First-principles data

Pt₃SrAs in P4mm
functional: DFT (r2SCAN)
colour CIELAB (L*): 81
colour CIELAB (a*): 1
colour CIELAB (b*): 4
colour CIELAB (C*): 4

ScLi₂Cs₃Br₈ in P-3m1
functional: r2SCAN+rVV10
energy of formation: -1.9 eV/atom